1. Nb3TaN4 (space group P21/m): SevenNet-l3i5 (machine-learned potential) volume 11 Å³/atom
2. SnFe5 (space group C2/m), spins ferromagnetic: r2SCAN volume 13 Å³/atom